First-principles data

amorphous InZnO_x (In/Zn = 1/1), O atom (bonded to 2 In and 1 Zn at 1.93 to 2.10 Å), pristine, quenched model 4 | LAK on r2SCAN geometries (remark: such values missed their lab check; a learned potential made the glass) | oxygen-17 quadrupolar coupling C_Q 4.47 MHz